DFT results

Calculations on a C substitutional on Ge in rutile GeO2 (P4_2/mnm, #136) with DFT (r2SCAN) (remark: this charge state isn't settled) yield an on-site magnetic moment of C in the +3 charge state, integrated over the PAW sphere of -0.01 μ_B.